Computed values

[r²SCAN] InGaZnO₄ (P2/m, No. 10), substitutional nitrogen on the oxygen site (NO), Ga and Zn ordered in rows, charge 0, Cs symmetry, atom: the defect's N, with 2 Ga and 1 Zn as neighbours: Einstein frequency along the stiffest axis (all other atoms fixed) = 644 cm-1, single-atom vibrational frequency along the axis of intermediate stiffness with all other atoms frozen = 585 cm-1, single-atom vibrational frequency in the softest direction with all other atoms frozen = 368 cm-1
[transition-state theory on ωB97M-V//r2SCAN+rVV10] α-cristobalite SiO₂(101) with a single-silanol density of 4.9 × 10^14 cm⁻², etch step (*O)SiF3 + HF(g) → *OH + SiF4(g) (HF breaking the last Si-O back bond, with a neighbouring group of the surface as the proton's relay; once the site has reacted with 2 HF), 1.63 nm² cell (remark: r2SCAN+rVV10 missed its lab check on barriers): lg(r/s⁻¹) per free surface site at 250 °C, starting from the gas at a pressure of 1 Torr = -10.1, lg(r/s⁻¹) per free surface site at 600 °C, starting from the gas at a pressure of 1 Torr = -5.9, log10 k (k in s⁻¹) at 25 °C, starting from the adsorbed state = -18.1, log10 k (k in s⁻¹) at 250 °C, starting from the adsorbed state = -5.9, log10 k (k in s⁻¹) at 600 °C, starting from the adsorbed state = 0.5
[r2SCAN+rVV10] bare Ru(0001) surface, bis(ethylcyclopentadienyl)ruthenium adsorbed on a full inhibitor layer of benzaldehyde (bound by benzaldehyde → C7H5O* + ½ H2; 2.5 per nm²), 1.57 nm² cell: d(H_mol···O_inh), shortest = 2.29 angstrom, height of the precursor Ru atom above the topmost heavy atom of the undisturbed layer = 0.7 angstrom, net charge of the adsorbed molecule by Bader charge analysis = 0.01 e
[RPBE//rev-vdW-DF2] MoO₂Br₂(ads) → MoOBr₂(ads) + O(ads) on Mo(110) at an O precoverage of 8.0 nm⁻², 1.12 nm² cell (remark: this method puts whole depositions too far uphill; the layer rearranges into a higher form than its reference, and a lower one may exist; it may split as it lands): reaction energy for separately adsorbed reactants and products = -0.19 eV
[transition-state theory on RPBE//r2SCAN+rVV10] clean Si(001)-2×1, calculated in a cell of four dimers, reaction Si2H6(g) → Si2H5* + H* (dissociative adsorption) at the two atoms of one dimer (bare Si and bare Si), 1.18 nm² cell (remark: r2SCAN+rVV10 missed its lab check on barriers): log rate (base 10, s⁻¹ per free site) with the gas at 1 Torr as the initial state, at 400 °C = -1.5, log rate (base 10, s⁻¹ per free site) with the gas at 1 Torr as the initial state, at 600 °C = -0.8, log rate (base 10, s⁻¹ per free site) with the gas at 1 Torr as the initial state, at 800 °C = -0.4, log rate (base 10, s⁻¹ per free site) with the gas at 1 Torr as the initial state, at 1000 °C = 0.0
[r2SCAN+rVV10] anatase TiO2 with 2 Lu for Ti and 1 O vacancy in 16 formula units, lowest arrangement found, stress-free, space group P1, the ideal anatase cell's axes a ≤ b (remark: not checked against measurements): lattice parameter a = 3.798 angstrom, lattice parameter b = 3.799 angstrom, c = 9.832 angstrom, volume per formula unit = 35.46 Å^3, largest deviation of α, β or γ from 90° = 0.1 degrees
[optB88-vdW//rev-vdW-DF2] O-transfer step from adsorbed HCOO to the Ni(111) surface, HCOO* → HCO* + O* (remark: not checked against measurements): reaction energy for separately adsorbed reactants and products = 0.35 eV
[rev-vdW-DF2 with spin-orbit coupling] bilayer of α-In2Se3-type Ga2S3 (fourfold side up) on α-In2Se3-type Ga2S3 (fourfold side down) in AbBcA CaBbC stacking, sites lettered from the bottom, anions in capitals (remark: not checked against measurements): VBM vs. upper vacuum level (at 0.31 of Γ→M) = -5.519 eV, fraction of the VBM probability density in layer 1 from the bottom = 50 %, fraction of the VBM probability density in layer 2 from the bottom = 50 %, CBM energy at the Γ point referenced to the top-surface vacuum level = -3.985 eV, fraction of the CBM state localized on layer 1 from the bottom = 50 %, fraction of the CBM state localized on layer 2 from the bottom = 50 %
[HSE06 on r2SCAN geometries] amorphous indium gallium zinc oxide with an atomic ratio of In:Ga:Zn = 1:1:4, O atom (bonded to 1 In and 3 Zn; 3.58 Å from the defect) at interstitial H (charge +1; as a hydroxyl; nearest metals Zn at 2.4 Å, Zn at 2.4 Å, Zn at 2.5 Å, Zn at 2.7 Å and Zn at 2.8 Å) (remark: such values missed their lab check; a learned potential made the glass): ¹⁷O C_Q = 3.14 MHz
[HSE06-D3//r2SCAN+rVV10] SiCl₄/Ge(110):H, with each top-layer Ge bonded to a single H, coverage 0.74 per nm², intact (remark: not checked against measurements): E_slab+ads − E_slab − E_ads,free = -0.43 eV
[BEEF-vdW on rescaled rev-vdW-DF2 geometries] substitutional Pt at the Ru site 0.2 Å below the Ru/Si-terminated (110) surface of CsCl-type RuSi (remark: the same calculation in rev-vdW-DF2 missed its lab check on pure metals): reaction energy ΔE for host + Pt(s) → Pt-substituted host + Ru(s) = -0.18 eV, energy of segregation from the corresponding site 4.2 Å deep to this site (negative if favorable) = -0.98 eV
[rev-vdW-DF2] reaction Ir(acac)(CO)* → Ir(acac)* + CO* on Al/Ir-terminated IrAl(110), acac: acetylacetonate (remark: this method missed its lab check; the barrier may be far too high, as the path may not begin at the reactant's lowest pose): energy barrier for the surface reaction from the adsorbed initial state = 0.75 eV
[transition-state theory on HSE06-D3(BJ)//r2SCAN+rVV10] hydroxylated rutile SnO2(110), with 4.7 terminal OH and 4.7 bridging OH per nm², reaction OH* + BuSH → SBu* + H2O (BuSH = butanethiol), 1.29 nm² cell, gas at 10 Pa (remark: not checked against measurements; sensitive to the slab's thickness): Ea for desorption of the gaseous product (Arrhenius, 250 °C) = 0.45 eV, log10(k_des/s⁻¹) of the gaseous product at 250 °C = 11.2
[scalar-relativistic ωB97M-V] an isolated pair of neutral Ca and Rb atoms, lowest electronic state found, relative to the separate atoms (remark: not checked against measurements): pair potential V(r) at r = 3.25 Å = 0.490 eV, pair potential V(r) at r = 3.5 Å = 0.192 eV, pair potential V(r) at r = 3.75 Å = 0.021 eV
[r2SCAN ΔSCF on r2SCAN+rVV10 geometries] pristine (1̄11) facet of m-HfO₂, surface Hf atom (bonded to 6 O, and to N of the adsorbate; 1.4 Å below the adsorbate-free surface's top heavy atom; one of 2 alike) beside intact adsorbed N2H4, coverage 0.76 per nm² (remark: its lab check passed, but had no case like this; less sure for a transition metal in a compound): ΔBE(Hf 4f7/2) vs. the substrate peak = 0.09 eV, initial-state term of ΔEB(Hf 4f7/2) relative to the substrate line = 0.01 eV, Hf 4f7/2 final-state shift vs. the substrate line = 0.08 eV
[r2SCAN on r2SCAN+rVV10 geometries] (0001) face of beta-Si₃N₄ bearing 6.0 NH₂ and 6.0 NH species per square nanometre, intact adsorbed GaCl3, coverage 0.67 per nm²: ΔVL on adsorption with respect to the adsorbate-free substrate = 1.41 eV